Formula & Space group & Theory & Result \\
\hline
Ca2InSn & Fm-3m & DFT (r2SCAN) & optical absorption per unit volume of a small spherical particle in water between 400 and 700 nm 27 μm²/μm³; optical absorption per unit volume of a small spherical particle in water between 700 and 1350 nm 5.3 μm²/μm³ \\
BaTeS$_{2}$O$_{8}$ & C2/m, No. 12 & hybrid DFT (HSE06) & calculated E$_{g}$^dir 3.51 eV; calculated band gap including spin-orbit coupling 3.47 eV; calculated min. direct gap (incl. SOC) 3.57 eV \\